Computed values

| compound | symmetry | system | method | remark | result |
|---|---|---|---|---|---|
| sphalerite-type AlN with Lu occupying 33.3% of the cation sublattice | - | zero stress, one Al32Lu16N48 special quasirandom structure (SQS) | LDA | not checked against measurements | a-axis lattice constant 4.569 Å |
| the reactant complex of the gas-phase abstraction ZrCl4 + SiCl3 → ZrCl3 + SiCl4 | - | doublet | r2SCAN-D4//ωB97X-D3(BJ) | not checked against measurements | ΔH_298 with respect to the isolated reactants -20.3 kJ/mol |
| Mn at the (11-22)[1-100] symmetric tilt grain boundary in hcp Ru | - | substituting for Ru, 4.23 solute atoms per nm² | LDA + Landauer transport | the same calculation in r2SCAN missed its lab check on pure metals' clean boundaries; the functionals differ widely on the added resistance; what a magnetic solute adds depends strongly on the functional; may not be converged | specific resistance of the spin-up channel 0.868 fΩ m²; spin-resolved specific resistance (spin down) 1.06 fΩ m² |
| zincblende AlAs | - | Ru substituting for Al (RuAl), 1×10²⁰ cm⁻³ of defects in the +1 charge state, neglecting phonon-carrier scattering | r2SCAN + T-matrix and Boltzmann transport | this method missed its lab check on dopants that give free carriers; the defect's scattering is probably a little low | relative decrease in lattice thermal conductivity κL at 300 K 55 %; defect-induced thermal resistivity at 300 K 12 m K/kW |
| oxidation of the Si-Si bond in the silicon cluster model SiH(SiH3)2-SiH3 by Cl2 in aqueous solution | - | single-step oxidation in 1 M etchant, 3 extra water molecules treated explicitly | LC-ωPBE-D3(BJ)/SMD//B3LYP-D4 | this method missed its lab check | Gibbs free energy of association of the separated reactants into the reactant complex at 25 °C 27.9 kJ/mol; Gibbs energy of the transition state relative to the separated reactants (Si-Cl forms, Si-O forms, Si-Si breaks, Cl-Cl breaks and H transfer, 25 °C) 112.3 kJ/mol; ΔGPC relative to isolated reactants (T = 25 °C) -351.0 kJ/mol |
| cubic-derived (Fm-3m) ZrO2 (111) film with 5 layers of metal ions and vacuum on both sides | - | at +1.5% biaxial strain, bare, held to its symmetry | one-shot HSE06 on r2SCAN+rVV10 orbitals and geometries | not checked against measurements; keeps its phase only while its symmetry is held | E_surf (mean of both faces, relative to the equally strained crystal) 1.10 J/m²; total energy minus that of the strain-free bulk P21/c structure 509.9 meV per cation |
| (benzene)(1,3-cyclohexadiene)ruthenium adsorbed on 4H-SiC(0001), with one OH on each top Si atom | - | adsorbed as the whole molecule, 1.02 per square nanometre | ωB97M-V//r2SCAN+rVV10 | not checked against measurements; an idealized termination | adsorption energy E_ads (negative = exothermic) -0.72 eV |
| Si | Fd-3m | Ga on Si's site at the 90° Shockley partial, Burgers vector 1/6⟨112⟩, line along ⟨110⟩, glide plane (111), core structure: glide set, with the double-period reconstruction, one defect per 15.4 Å of line | r²SCAN | - | dNN(Ga) at the dislocation core, q = -1 2.4 Å; Loewdin partial charge of the gallium atom at the dislocation core, for overall defect charge -1 -0.24 e; distance r from the core center, most stable site, charge state -1 4.2 Å; percentage excess in Voronoi volume, in the pristine core, at its preferred site in charge state -1 6.6 % |
| a-MoO3 surface (4.1 OH nm⁻²) representing the native oxide of molybdenum | - | tetrakis(tert-butoxo)hafnium adsorbed, A = 1.46 nm² per cell | optB88-vdW//r2SCAN+rVV10 | not checked against measurements; one patch of a glass that a learned potential made | molecular E_ads, negative for exothermic adsorption -1.49 eV |
| aqueous cleavage of the Si-H bond of Si(AsH2)(SiH3)(OH)-H (a cluster model of silicon with arsenic) by water | - | neat H₂O, associative path, 3 added explicit H₂O | PBE0-D3(BJ)/SMD//B3LYP-D4 | this method missed its lab check; the change with temperature is unreliable | log10 of the pseudo-first-order Eyring rate constant per bond in s⁻¹ at 80 °C in pure water -1.8; log10 of the pseudo-first-order Eyring rate constant per bond in s⁻¹ at 160 °C in pure water -0.9 |
| low-density a-InGaZnO4 (ρ = 5.24 g/cm³) | - | O atom (bonded to 2 In and 1 Ga; 2.81 Å from the defect) at an O vacancy holding one H (charge +1; as H on metal; the missing O was bonded to 2 Ga and 2 Zn; nearest metals Ga at 1.8 Å, Ga at 1.9 Å, Zn at 2.6 Å, Zn at 3.3 Å and Zn at 3.6 Å) | r²SCAN | such values missed their lab check; a learned potential made the glass | C_Q (e²qQ/h) of ¹⁷O 4.67 MHz; quadrupolar asymmetry parameter ηQ 0.77 |
| gas-phase dipolar dissociation e⁻ + Ru(CO)2(N2) → Ru(CO)2⁻ + N2⁺ + e⁻ | - | - | r2SCAN-D4//ωB97X-D3(BJ) | not checked against measurements | thermochemical threshold at 0 K 15.06 eV |
| monoclinic Hf0.5Zr0.5O2 (P21/c) alloyed with Ti at 12.5% of the metal sites | - | εxx = εyy = 0% referred to the polar phase's (111) plane, this phase's own lowest-energy orientation, one SQS realization, Hf14Zr14Ti4O64 | r2SCAN+rVV10 | not checked against measurements; the monoclinic phase is strongly distorted | minimum pseudocubic lattice parameter 5.039 Å; intermediate pseudocubic lattice constant 5.140 Å; longest pseudocubic lattice constant 5.377 Å |
| amorphous InGaO_x (In/Ga = 3/1) | - | O atom (bonded to 3 In and 1 Ga; 2.79 Å from the defect) at interstitial H (charge -1; as H on metal; nearest metals In at 1.8 Å, In at 1.9 Å, Ga at 2.8 Å, Ga at 3.0 Å and Ga at 3.7 Å) | LAK on r2SCAN geometries | such values missed their lab check; a learned potential made the glass; usually not the lowest form at this charge | C_Q (e²qQ/h) of ¹⁷O 2.02 MHz |
| surface reaction TiI4* + AlH3* → AlH3I* + TiI3* on the Al-terminated γ-TiAl(110) surface | - | - | harmonic transition-state theory on r2SCAN+rVV10//rev-vdW-DF2 | the same calculation in rev-vdW-DF2 missed its lab check on barriers; a bond is so stretched that an adsorbate may be little more than its pieces; the energy of spin polarization is rev-vdW-DF2's; only an estimate, as no saddle converged; the slab's lower magnetic state isn't used; further bonds break past the saddle | log10 of the reverse rate constant in s⁻¹ at 300 °C, per site at unit coverages -6.0 |
| polar orthorhombic ZrO2 (space group Pca2_1) with 6.25% of the cations replaced by Gd and 3.12% of the anions replaced by F | - | 0 GPa, one Zr30Gd2O62F2 quasirandom supercell, spatially uniform +P to −P switching, cross-plane oxygen motion through Pbcm | LDA | not checked against measurements | energy barrier to polarisation reversal, ΔEb 137.2 meV per formula unit; energy difference between the reversed and initial states at fixed dopant positions 5.5 meV per formula unit; ferroelectric polarization Ps along c, half of the total reversal 2P_s 65.6 μC cm⁻² |